CaY3Pt4Cd2 in C2, No. 5 by r2SCAN+SOC (remark: doubtful: it includes the strain energy of another functional's geometry) => energy of formation -1.0 eV/atom
CsBeCl3 in C2/m, No. 12 by optPBE-vdW => energy of formation -2.0 eV/atom
In3AlN3P in P3m1, No. 156 by LDA => energy of formation -0.4 eV/atom
CdCu2Zn2Se5 in R3m by r2SCAN => energy of formation -0.5 eV/atom
HfPb2O6 in P-31m, No. 162 by PBEsol => energy of formation -1.7 eV/atom
Sr2PdSe in R-3m by PBEsol => energy of formation -1.1 eV/atom
Y2AlC in R-3m, No. 166 by PBEsol => energy of formation -0.3 eV/atom
Pt4Ag3 in I4/mmm, No. 139 by PET-OMat-S (machine-learned potential) => energy of formation 0.0 eV/atom
Ti5Te in C2/m, No. 12 by r2SCAN => energy of formation -0.2 eV/atom
CdCrF6 in R-3, No. 148 by vdW-DF-cx (remark: doubtful: it includes the strain energy of another functional's geometry) => energy of formation -2.5 eV/atom
In3AlPSb3 in P3m1, No. 156 by r2SCAN => energy of formation -0.2 eV/atom
MoVC2 in P63/mmc, No. 194 by PET-OMat-S (machine-learned potential) => energy of formation -0.2 eV/atom
FeNi3B2 in Fmm2, No. 42 by PET-OMat-S (machine-learned potential) (remark: not the ground state) => energy of formation -0.2 eV/atom
Co4Ni2AlIn5 in I4/mmm, No. 139 by LDA => energy of formation -0.1 eV/atom
RuSF in P3m1, No. 156 by r2SCAN+rVV10 => energy of formation -1.0 eV/atom
RbLiCdS2 in P3m1, No. 156 by MS1 => energy of formation -1.1 eV/atom